Calculated properties

compound, space group, system, theory, remark, isotropic ²⁷Al hyperfine coupling a [MHz], axial ²⁷Al hyperfine coupling b (A∥ = a + 2b) [MHz]
wurtzite AlN, P63mc, "defect pair of a N vacancy and a Zr atom occupying an Al lattice site, charge -1, spin 1/2, about Cs symmetry, nucleus: Al with 3 N at 1.91 to 1.95 Å, 2.75 Å from the atom with the most spin", HSE06, the isotropic part lacks core polarization, -46.6, -2.56
alpha-Al2O3, R-3c, "Si on Al's site next to Zn on Al's site, charge -1, spin 1/2, about C1 symmetry, nucleus: Al with 6 O at 1.84 to 1.97 Å, 3.37 Å from the atom with the most spin", HSE06, this charge is never the stable one; the isotropic part lacks core polarization, 18.2, 1.09